A neutral O vacancy in Ca3RhFeO6 [R-3c] (44-atom cell) was studied in DFT-r2SCAN, where its calculated largest Eg near the Fermi energy equals 0.948 eV and its calculated energy gap between occupied and unoccupied states equals 0.948 eV.
A molybdenum atom occupying a tantalum lattice site in Zr2TaWC4 [P2/m] (site fraction 1/4) was studied in DFT-HSE06, where its DOS within ~0.4 eV of EF equals 0.249 states/eV per atom.
Within DFT-HSE06, K2ZrF6 [C2/c] is found to have a calculated band-gap energy of 8.1 eV.
Within DFT-r2SCAN, a neutral vacant hafnium site in HfPtNi4 [F-43m] (24 atoms/cell) (remark: doubtful) is found to have a DOS within ~0.4 eV of EF of 1.296 states/eV per atom.
Ag2Te3S [Cc] was studied in BEEF-vdW (remark: doubtful: it includes the strain energy of another functional's geometry), where its formation energy equals 0.1 eV per atom.
Within DFT-r2SCAN, a neutral vanadium-on-silicon antisite (next to 5 Si, 2 Ti and 3 V) in Ti2VSi6 [C222] (36-atom cell, μi = μi(pure element)) is found to have a ΔEf of 1.3 eV.
Ag4Sn [I4/m] was studied in DFT-PBEsol, where its V/N equals 18 A^3/atom.
Within DFT-PBEsol, Ge substituting for As in VMn2As [Fm-3m] (1 in 8) is found to have a substitution energy of -0.4 eV.
Within HISS, a (10-10)-oriented surface of TiNb2C [P63/mmc] (t_film = 13.3 Å) (remark: doubtful: it includes the strain energy of another functional's geometry) is found to have an E_surf of 2.8 J/m2.
Within r2SCAN+rVV10, Pd substituting for Pt (next to 4 Pt and 8 Ti) in Ti5Pt3 [Cmmm] (1 in 12) is found to have a substitution energy of 0.8 eV.
Within DFT-PBEsol, a rhenium atom occupying an indium lattice site in rock-salt InSe (site fraction 1/16) is found to have a DOS within ~0.4 eV of EF of 0.378 states/eV per atom.
Within DFT-PBEsol, Ag3Sb [P63/mmc] is found to have a formation energy of 0.0 eV per atom. Experimentally, Ag3Sb (phase not stated) has a formation enthalpy of -23 kJ/mol (298 K).